| crystal | symmetry | theory | result | lab value |
|---|---|---|---|---|
| Zr2In3 | P4/m | DFT-r2SCAN | crystal density 7.90 g/cm³; ΔE vs. competing phases -6 meV per atom; cohesion energy 4.14 eV atom⁻¹; total DOS at the Fermi energy 0.51 per eV per atom | - |
| gallium tantalate (GaTaO4) | C2/m | DFT-r2SCAN | crystal density 7.01 g/cm³; ΔE vs. competing phases 11 meV per atom; cohesion energy 6.37 eV atom⁻¹ | - |
| InTaO4 | C2/m | DFT-r2SCAN | crystal density 6.99 g/cm³; ΔE vs. competing phases 56 meV per atom; cohesion energy 6.17 eV atom⁻¹ | - |
| Ca3Mo2O7 | Cc | r²SCAN+U | crystal density 4.62 g/cm³; ΔE vs. competing phases 10 meV per atom | - |
| α-boron suboxide | - | DFT-r2SCAN | crystal density 2.62 g/cm³; ΔE vs. competing phases -41 meV per atom; cohesion energy 6.47 eV atom⁻¹ | density = 2.65 g/cm³ (B4C type, powder, calculated from cell for B12O2, X-ray density) |
| CuOsTi | P6_3/mmc | DFT-r2SCAN | crystal density 12.31 g/cm³; ΔE vs. competing phases 236 meV per atom; cohesion energy 5.87 eV atom⁻¹; total DOS at the Fermi energy 0.37 per eV per atom | - |
| BiGe3Te6 | P-1 | r²SCAN+rVV10 | crystal density 6.04 g/cm³; ΔE vs. competing phases 63 meV per atom; cohesion energy 3.03 eV atom⁻¹; total DOS at the Fermi energy 0.02 per eV per atom | - |
| pyrite-type magnesium ditelluride | - | r²SCAN+rVV10 | crystal density 5.31 g/cm³; ΔE vs. competing phases -30 meV per atom; cohesion energy 2.99 eV atom⁻¹ | - |
| Cu2MgSiTe4 | I-4 | r²SCAN+rVV10 | crystal density 5.21 g/cm³; ΔE vs. competing phases 39 meV per atom; cohesion energy 3.40 eV atom⁻¹ | - |
| MoO24Pb8Zr7 | Pm-3m | r²SCANh | crystal density 8.15 g/cm³ | - |
| Al2CNOSc | P6_3mc | DFT-r2SCAN | crystal density 3.49 g/cm³; ΔE vs. competing phases 10 meV per atom; cohesion energy 6.23 eV atom⁻¹ | - |
| Bi2BrTe | R-3m | r²SCAN+rVV10 | crystal density 7.35 g/cm³; ΔE vs. competing phases 17 meV per atom; cohesion energy 2.66 eV atom⁻¹ | - |